Simulation summary

r²SCAN on r²SCAN+rVV10 geometries predicts that a surface Si atom (bonded to 3 Si, and to O of the adsorbate; 0.4 Å below the adsorbate-free surface's top heavy atom) beside reacted AlMe2(OiPr) (split into C4H10AlO (on Si) and CH3 (on Si)) on bare (100)-oriented silicon surface with asymmetric dimers in a primitive (2×2) pattern (surface coverage 0.85 nm⁻²) (remark: other products may be lower) has a ground-state Bader charge of Si of 0.34 e and a Si Bader charge (core-hole state, incl. hole charge) of -0.44 e.
r²SCAN on r²SCAN+rVV10 geometries predicts that a surface Si atom (bonded to O and 2 C, and to F of the adsorbate; 1.4 Å below the adsorbate-free surface's top heavy atom) beside reacted F2 (split into F (on Si) and HF (with H from the slab, with no bond to the surface)) on 4H-SiC(0001), with one OH on each top Si atom (coverage 1.02 per nm²) (remark: an idealized termination; other products may be lower) has a ground-state Bader charge of Si of 3.00 e and a Si Bader charge (core-hole state, incl. hole charge) of 2.60 e.